Computed values

r²SCAN molecular dynamics run on bare NiSi(010), in the setting Pnma, whose b is the shortest axis, recoil ejection of Si from the surface, kick 25° from the outward normal at a random open azimuth to the Si atom, which has 4 Si-Ni and 1 Si-Si bonds to the surface and lies 0.01 Å below the highest atom, 1.13 nm² cell at 0 K, one trajectory after a recoil of 9.137 eV finished: upward displacement of the Si atom at 8.03 fs = 0.57 Å, upward displacement of the Si atom at 15.21 fs = 1.06 Å, upward displacement of the Si atom at 22.84 fs = 1.54 Å, upward displacement of the Si atom at 31.05 fs = 2.00 Å, upward displacement of the Si atom at 41.58 fs = 2.51 Å, upward displacement of the Si atom at 54.81 fs = 3.03 Å